| formula | space group | system | theory | remark | change in the relaxed work of separation per Y atom (its segregation energy from the crystal to the new surface, negative if it embrittles) [eV] | relative change in the relaxed work of separation (from the pure crystal's) [%] |
|---|---|---|---|---|---|---|
| Ir | No. 225 | brittle cleavage along a (111) sheet of Y solutes occupying Ir lattice sites, yttrium sheet concentration 3.91/nm², equivalent to 1 in every 4 primitive planar cells, neutral supercell, split at an interlayer distance of 2.22 Å | PBEsol on rescaled r²SCAN geometries | the same calculation in r2SCAN missed its lab check | -1.81 | -21.4 |